- CsBaScBr6 in P21: r²SCAN electronic permittivity by r2SCAN 3.39
- CsRbS in P4/nmm: r²SCAN electronic permittivity by r2SCAN 3.45